DFT results

Crystal, Symmetry, Method, ΔE(VB1–VB2) [eV]
Ta2O5, No. 12, r2SCAN, 0.07